Simulation summary

r2SCAN + transition-state theory gives an O vacancy in amorphous Ga-Zn oxide (Ga:Zn = 5:1) (mean over samples) (remark: a learned potential made the glass; not checked against measurements) a log10(D [cm²/s]) (q = +2, T = 100 °C) of -23.3.